Compound; Space group; Functional; Volume [Å3/atom]
PdPtSb2; No. 164; DFT-PBEsol; 20